DFT results

Substitutional silicon on the indium site (Si_In) in rhombohedral indium gallium zinc oxide in R3m (ordered cell, q = +1, no phonon-electron scattering, n_def = 1e20 cm⁻³, isotropic average) was studied in r²SCAN + T-matrix and Boltzmann transport (remark: this method missed its lab check on dopants that give free carriers; the real, disordered material conducts heat much less well), where its phonon thermal conductivity at room temperature with the defect's mass mismatch but unchanged force constants equals 23.1 W/mK.

Within PBEsol (partly with r²SCAN force constants) + T-matrix and Boltzmann transport, substitutional silicon on the beryllium site (Si_Be) in bromellite (beryllium oxide) (defects of charge +2 at 1×10²⁰ cm⁻³, no scattering by free electrons or holes, mean over crystal directions) (remark: the same calculation in r2SCAN missed its lab check on dopants that give free carriers; the defect's scattering is probably a little low; the force constants are rough) is found to have a phonon thermal conductivity k_ph at room temperature for a Casimir length of 20 nm of 43.9 W/mK, a phonon thermal conductivity k_ph at room temperature for a Casimir length of 100 nm of 95.8 W/mK and a phonon thermal conductivity k_ph at room temperature for a Casimir length of 1000 nm of 158 W/mK.

Within r²SCAN + T-matrix and Boltzmann transport, substitutional magnesium on the aluminum site (Mg_Al) in aluminum antimonide (q = -1, without phonon-carrier scattering) (remark: this method missed its lab check on dopants that give free carriers; the defect's scattering is probably a little low) is found to have a lattice thermal conductivity at room temperature for a defect concentration of 1 × 10¹⁷ cm⁻³ of 62.7 W/mK, a κ_ph (T = 300 K, n_def = 1 × 10¹⁸ cm⁻³) of 62.1 W/mK, a lattice thermal conductivity at room temperature for a defect concentration of 1 × 10¹⁹ cm⁻³ of 56.4 W/mK, a phononic thermal conductivity at room temperature with 1 × 10²⁰ defects per cubic centimeter of 35.5 W/mK and a κ_ph (T = 300 K, n_def = 1 × 10²¹ cm⁻³) of 14.5 W/mK.

Within HSE06 (partly with r²SCAN force constants) + T-matrix and Boltzmann transport, substitutional tungsten on the gallium site (W_Ga) in gallium nitride (charge state +3, free-carrier scattering neglected, directionally averaged) (remark: the same calculation in r2SCAN missed its lab check on dopants that give free carriers; the defect's scattering is probably a little low; from a small supercell, whose images affect the defect strongly) is found to have a lattice thermal conductivity at room temperature for a defect concentration of 1 × 10¹⁷ cm⁻³ of 238 W/mK, a κ_ph (T = 300 K, n_def = 1 × 10¹⁸ cm⁻³) of 230 W/mK, a lattice thermal conductivity at room temperature for a defect concentration of 1 × 10¹⁹ cm⁻³ of 183 W/mK, a phononic thermal conductivity at room temperature with 1 × 10²⁰ defects per cubic centimeter of 90.0 W/mK and a κ_ph (T = 300 K, n_def = 1 × 10²¹ cm⁻³) of 31.9 W/mK.

The fluorine interstitial (F_i) in beta-gallium oxide (defects of charge -1 at 1×10²⁰ cm⁻³, no scattering by free electrons or holes, mean over crystal directions) was studied in HSE06 (partly with r²SCAN force constants) + T-matrix and Boltzmann transport (remark: the same calculation in r2SCAN missed its lab check on dopants that give free carriers; the defect's scattering is probably a little low), where its κ_L (300 K, massless defect, IFC perturbation only) equals 14.5 W/mK.

Substitutional zinc on the zirconium site (Zn_Zr) in monoclinic zirconia (q = -2, without scattering by free carriers, defect density 1e20 cm^-3, a < b < c setting) was studied in r²SCAN + T-matrix and Boltzmann transport (remark: this method missed its lab check on dopants that give free carriers; the defect's scattering is probably a little low; the host's anharmonic force constants fit less well than usual), where its lattice thermal conductivity along the a axis at room temperature equals 8.40 W/mK, its phonon thermal conductivity in the b direction at room temperature equals 9.66 W/mK and its κ_lat normal to the ab plane at room temperature equals 7.60 W/mK.

Substitutional phosphorus on the boron site (P_B) in zinc-blende boron nitride (q = +1, S = 1/2, n_def = 1 × 10²⁰ cm⁻³, no scattering by free electrons or holes) was studied in r²SCAN + T-matrix and Boltzmann transport (remark: this method missed its lab check on dopants that give free carriers; the defect's scattering is probably a little low; leaves out scattering by the defect's spin or reorientation), where its lattice thermal conductivity κ_L at room temperature including only the force-constant perturbation of the defect equals 585 W/mK.

Within r²SCAN + T-matrix and Boltzmann transport, substitutional arsenic on the hafnium site (As_Hf) in monoclinic hafnium oxide in P21/c (defects of charge -1 at 1×10²⁰ cm⁻³, no scattering by free electrons or holes, mean over crystal directions) (remark: this method missed its lab check on dopants that give free carriers; the defect's scattering is probably a little low; the host's anharmonic force constants fit less well than usual) is found to have a lattice thermal conductivity κ_L at room temperature including only the force-constant perturbation of the defect of 11.4 W/mK.

Within PBEsol (partly with r²SCAN force constants) + T-matrix and Boltzmann transport, phosphorus vacancies in indium phosphide (q = +1, without phonon-carrier scattering) (remark: the same calculation in r2SCAN missed its lab check on dopants that give free carriers; the defect's scattering is probably a little low; a lower structure may have been missed; this charge state may not be the stable one; rough, as an atom is too loosely held to be harmonic) is found to have a lattice thermal conductivity at room temperature for a defect concentration of 1 × 10¹⁷ cm⁻³ of 50.2 W/mK, a κ_ph (T = 300 K, n_def = 1 × 10¹⁸ cm⁻³) of 44.4 W/mK, a lattice thermal conductivity at room temperature for a defect concentration of 1 × 10¹⁹ cm⁻³ of 27.4 W/mK and a phononic thermal conductivity at room temperature with 1 × 10²⁰ defects per cubic centimeter of 11.1 W/mK.

Within HSE06 (partly with r²SCAN force constants) + T-matrix and Boltzmann transport, molybdenum on a lattice site (Mo_Ge) in germanium (charge q = 0, 2S = 2) (remark: the same calculation in r2SCAN missed its lab check; leaves out scattering by the defect's spin or reorientation; from a small supercell, whose images affect the defect strongly) is found to have a lattice thermal conductivity at room temperature for a defect concentration of 1 × 10¹⁷ cm⁻³ of 66.4 W/mK, a κ_ph (T = 300 K, n_def = 1 × 10¹⁸ cm⁻³) of 65.7 W/mK, a lattice thermal conductivity at room temperature for a defect concentration of 1 × 10¹⁹ cm⁻³ of 60.4 W/mK, a phononic thermal conductivity at room temperature with 1 × 10²⁰ defects per cubic centimeter of 43.1 W/mK and a κ_ph (T = 300 K, n_def = 1 × 10²¹ cm⁻³) of 19.8 W/mK.

Substitutional gold on the aluminum site (Au_Al) in aluminum nitride (defects with charge +1 and 3 unpaired electrons, no phonon scattering by free carriers, mean over crystal directions) was studied in r²SCAN + T-matrix and Boltzmann transport (remark: this method missed its lab check on dopants that give free carriers; the defect's scattering is probably a little low; leaves out scattering by the defect's spin or reorientation), where its lattice thermal conductivity at room temperature for a defect concentration of 1 × 10¹⁷ cm⁻³ equals 340 W/mK, its κ_ph (T = 300 K, n_def = 1 × 10¹⁸ cm⁻³) equals 322 W/mK, its lattice thermal conductivity at room temperature for a defect concentration of 1 × 10¹⁹ cm⁻³ equals 256 W/mK, its phononic thermal conductivity at room temperature with 1 × 10²⁰ defects per cubic centimeter equals 115 W/mK and its κ_ph (T = 300 K, n_def = 1 × 10²¹ cm⁻³) equals 26.3 W/mK.

Within r²SCAN + T-matrix and Boltzmann transport, substitutional lithium on the indium site (Li_In) in bixbyite indium oxide (indium site of C2 point symmetry, charge q = -2, scattering from mobile carriers omitted, [defect] = 1 × 10²⁶ m⁻³) (remark: this method missed its lab check on dopants that give free carriers; the defect's scattering is probably a little low; the change in the bonds probably reaches beyond the atoms calculated; rough, as an atom is too loosely held to be harmonic) is found to have a phonon thermal conductivity k_ph at room temperature for a Casimir length of 20 nm of 3.32 W/mK, a phonon thermal conductivity k_ph at room temperature for a Casimir length of 100 nm of 5.26 W/mK and a phonon thermal conductivity k_ph at room temperature for a Casimir length of 1000 nm of 8.63 W/mK.

Substitutional fluorine on the arsenic site (F_As) in cubic boron arsenide (-1 charge state, 1 unpaired spin, F displaced from the lattice site on relaxation, without phonon-carrier scattering) was studied in PBEsol (partly with r²SCAN force constants) + T-matrix and Boltzmann transport (remark: the same calculation in r2SCAN missed its lab check on dopants that give free carriers; leaves out scattering by the defect's spin or reorientation; rough, as it's largely extrapolated to long waves), where its κ_ph (T = 300 K, n_def = 1 × 10²¹ cm⁻³) equals 30.3 W/mK.

Within PBEsol (partly with r²SCAN force constants) + T-matrix and Boltzmann transport, B on O's site in MgO in Fm-3m (charge +3, B relaxed off the site, like an interstitial beside a vacancy, no free-carrier scattering) (remark: the same calculation in r2SCAN missed its lab check on dopants that give free carriers; the defect's scattering is probably a little low) is found to have a lattice thermal conductivity at room temperature for a defect concentration of 1 × 10¹⁷ cm⁻³ of 54.2 W/mK, a κ_ph (T = 300 K, n_def = 1 × 10¹⁸ cm⁻³) of 53.8 W/mK, a lattice thermal conductivity at room temperature for a defect concentration of 1 × 10¹⁹ cm⁻³ of 50.5 W/mK, a phononic thermal conductivity at room temperature with 1 × 10²⁰ defects per cubic centimeter of 34.3 W/mK and a κ_ph (T = 300 K, n_def = 1 × 10²¹ cm⁻³) of 14.2 W/mK.

Within HSE06 (partly with r²SCAN force constants) + T-matrix and Boltzmann transport, substitutional tin on the indium site (Sn_In) in indium arsenide (N_defect = 1e20 cm^-3, charge state +1, free-carrier scattering omitted) (remark: the same calculation in r2SCAN missed its lab check on dopants that give free carriers; the defect's scattering is probably a little low) is found to have a lattice thermal conductivity κ_L at room temperature including only the force-constant perturbation of the defect of 25.1 W/mK.

Within PBEsol (partly with r²SCAN force constants) + T-matrix and Boltzmann transport, Ni on C's site in 3C-SiC in F-43m (neutral, 1e20 defects/cm³) (remark: the same calculation in r2SCAN missed its lab check; may not be converged in the phonon mesh; from a small supercell, whose images affect the defect strongly; the force constants are rough) is found to have a phonon thermal conductivity at room temperature with the defect's mass mismatch but unchanged force constants of 250 W/mK and a lattice thermal conductivity κ_L at room temperature including only the force-constant perturbation of the defect of 123 W/mK.

Ba on Al's site in alpha-Al2O3 in R-3c (charge -1, Ba relaxed off the site, no free-carrier scattering, averaged over directions) was studied in HSE06 (partly with r²SCAN force constants) + T-matrix and Boltzmann transport (remark: the same calculation in r2SCAN missed its lab check on dopants that give free carriers; the defect's scattering is probably a little low), where its lattice thermal conductivity at room temperature for a defect concentration of 1 × 10¹⁷ cm⁻³ equals 37.3 W/mK, its κ_ph (T = 300 K, n_def = 1 × 10¹⁸ cm⁻³) equals 37.0 W/mK, its lattice thermal conductivity at room temperature for a defect concentration of 1 × 10¹⁹ cm⁻³ equals 34.7 W/mK, its phononic thermal conductivity at room temperature with 1 × 10²⁰ defects per cubic centimeter equals 24.7 W/mK and its κ_ph (T = 300 K, n_def = 1 × 10²¹ cm⁻³) equals 10.9 W/mK.

Within HSE06 (partly with r²SCAN force constants) + T-matrix and Boltzmann transport, the argon interstitial (Ar_i) in silicon (electrically neutral, 1x10^20 defects/cc) (remark: the same calculation in r2SCAN missed its lab check) is found to have a κ_L (300 K, massless defect, IFC perturbation only) of 116 W/mK.

Substitutional tin on the arsenic site (Sn_As) in gallium arsenide (N_defect = 1e20 cm^-3, charge state -1, free-carrier scattering omitted) was studied in r²SCAN + T-matrix and Boltzmann transport (remark: this method missed its lab check on dopants that give free carriers; the defect's scattering is probably a little low), where its phonon thermal conductivity k_ph at room temperature for a Casimir length of 20 nm equals 6.08 W/mK, its phonon thermal conductivity k_ph at room temperature for a Casimir length of 100 nm equals 12.5 W/mK and its phonon thermal conductivity k_ph at room temperature for a Casimir length of 1000 nm equals 22.4 W/mK.

V on C's site in C in Fd-3m (charge -1, 2 unpaired electrons, no free-carrier scattering) was studied in HSE06 (partly with r²SCAN force constants) + T-matrix and Boltzmann transport (remark: the same calculation in r2SCAN missed its lab check on dopants that give free carriers; leaves out scattering by the defect's spin or reorientation; rough, as it's largely extrapolated to long waves; from a small supercell, whose images affect the defect strongly), where its κ_ph (T = 300 K, n_def = 1 × 10²¹ cm⁻³) equals 184 W/mK.

Within PBEsol (partly with r²SCAN force constants) + T-matrix and Boltzmann transport, substitutional fluorine on the arsenic site (F_As) in aluminum arsenide (neutral, F relaxed off-center, resembling a vacancy-interstitial pair) (remark: the same calculation in r2SCAN missed its lab check) is found to have a lattice thermal conductivity at room temperature for a defect concentration of 1 × 10¹⁷ cm⁻³ of 70.3 W/mK, a κ_ph (T = 300 K, n_def = 1 × 10¹⁸ cm⁻³) of 67.9 W/mK, a lattice thermal conductivity at room temperature for a defect concentration of 1 × 10¹⁹ cm⁻³ of 53.0 W/mK, a phononic thermal conductivity at room temperature with 1 × 10²⁰ defects per cubic centimeter of 24.0 W/mK and a κ_ph (T = 300 K, n_def = 1 × 10²¹ cm⁻³) of 8.23 W/mK.

Substitutional magnesium on the aluminum site (Mg_Al) in zinc-blende aluminum phosphide (N_defect = 1e20 cm^-3, charge state -1, free-carrier scattering omitted) was studied in PBEsol (partly with r²SCAN force constants) + T-matrix and Boltzmann transport (remark: the same calculation in r2SCAN missed its lab check on dopants that give free carriers; the defect's scattering is probably a little low), where its lattice thermal conductivity κ_L at room temperature including only the force-constant perturbation of the defect equals 60.4 W/mK.

Substitutional manganese on the silicon site (Mn_Si) in zinc-blende Ge0.5Si0.5 (ordered structure, neutral charge state, 3 unpaired electrons) was studied in r²SCAN + T-matrix and Boltzmann transport (remark: this method missed its lab check; leaves out scattering by the defect's spin or reorientation; rough, as it's largely extrapolated to long waves; rough, as its electronic state depends on the k-points; the real, disordered material conducts heat much less well; sensitive to a small gap between the defect's levels), where its κ_ph (T = 300 K, n_def = 1 × 10²¹ cm⁻³) equals 8.70 W/mK.

Within HSE06 (partly with r²SCAN force constants) + T-matrix and Boltzmann transport, substitutional fluorine on the phosphorus site (F_P) in zinc-blende boron phosphide in F-43m (defect charge +1, spin moment 1 μ_B, off-site F configuration, n_def = 1×10²⁰ cm⁻³, scattering by free carriers excluded) (remark: the same calculation in r2SCAN missed its lab check on dopants that give free carriers; leaves out scattering by the defect's spin or reorientation; from a small supercell, whose images affect the defect strongly) is found to have a phonon thermal conductivity at room temperature with the defect's mass mismatch but unchanged force constants of 454 W/mK and a lattice thermal conductivity κ_L at room temperature including only the force-constant perturbation of the defect of 131 W/mK.